DFT results

Task: estimate the LAK on r²SCAN geometries result for an O atom (of a hydroxyl; neighbours Ga at 2.07 Å (which has 5 O), Zn at 2.15 Å (4 O), In at 2.46 Å (5 O); H at 0.970 Å; 0.97 Å from the defect) at interstitial H (charge -1; as a hydroxyl; nearest metals Ga at 2.4 Å, Zn at 2.6 Å, In at 2.8 Å, Zn at 3.3 Å and Zn at 3.4 Å) in low-density a-InGaZnO₄ model with ρ = 4.75 g·cm⁻³ (remark: such values missed their lab check; a learned potential made the glass; metals trap two of the electrons, and in HSE06 such forms are almost never as stable as charge +1; includes a lasting rearrangement of the glass).
Answer: quadrupole coupling C_Q of ¹⁷O -6.03 MHz and field-gradient asymmetry η 0.51